At the DFT (PBEsol) level, the PtZnGa2Al2 (010) surface (No. 160) (8.4 Å film) shows a nearest-neighbor distance averaged over all atoms of 2.509 Å, a z_max − z_min of the slab's atomic positions of 6.608 Å and a shortest interatomic contact of 2.446 Å.